Simulation summary

We ran r2SCAN on HfN₃Ti₂ (space group Immm) and found that its N(E_F) including spin-orbit coupling is 0.40 per eV per atom and its atomization energy per atom with SOC is 6.85 eV/atom.